Crystal & Symmetry & Functional & Remark & m$_{e}$* [m0] \\
\hline
SrBe$_{2}$P$_{2}$ & P$\bar{3}$m1, trigonal & r2SCAN meta-GGA & - & 0.41 \\
Bi2Se2ICl & Cm & r²SCAN+D3(BJ) & - & 0.39 \\
Mg2Zn5O7 & R3m & r²SCAN+rVV10 & - & 0.25 \\
FrNa$_{2}$I$_{2}$Br & Cm, monoclinic & DFT (PBEsol) & - & 0.30 \\
AuScTe$_{2}$ & I$\bar{4}$2d, tetragonal & r2SCAN meta-GGA & - & 0.65 \\
MgZnSe$_{2}$ & R$\bar{3}$m, rhombohedral & HISS & - & 0.23 \\
YGaN2 & R3m & DFT (PBEsol) & - & 0.18 \\
YSc$_{3}$InN$_{5}$ & Imm2, orthorhombic & DFT (PBEsol) & - & 0.29 \\
MgCu2GeSe3Te & Cm & HSE06 hybrid DFT & - & 0.14 \\
CsZnScF$_{6}$ & P312, trigonal & DFT (PBEsol) & - & 0.67 \\
CsScSTe & R3m & TM & - & 0.50 \\
Cs$_{2}$ZnO$_{2}$ & Ibam, orthorhombic & r2SCAN meta-GGA & - & 0.34 \\
CaIn$_{2}$Cl$_{4}$ & C2/m, monoclinic & r²SCAN+rVV10 & - & 0.63 \\
YIn$_{4}$P$_{5}$ & I$\bar{4}$m2, tetragonal & HISS & - & 0.15 \\
Ga$_{4}$P$_{2}$AsSb & I$\bar{4}$2m, tetragonal & r²SCAN+rVV10 & - & 0.11 \\
Ba$_{4}$SSe$_{3}$ & Cmmm, orthorhombic & r²SCAN-L & doubtful & 0.44 \\